Simulation summary

BiRhO3 (space group Cmcm), gap: HSE06, wavelength: 589, thickness: 500 by r²SCAN → calculated Kane energy at the minimum direct band gap 0.37 eV